DFT results

1. NiWB (space group Pnma, no. 62), (210) surface, no spin: DFT (PBEsol) surface energy 3.16 J/m²
2. HfWC2 (space group P63/mmc): r2SCAN meta-GGA bulk modulus 322 GPa
3. InMg11Se4S8 (space group P1, no. 1): r2SCANh volume 24.1 Å³ per atom
4. ZrGe8Si3Se24 (space group P1, no. 1), (201) surface: r2SCAN+rVV10 surface energy 0.53 J/m²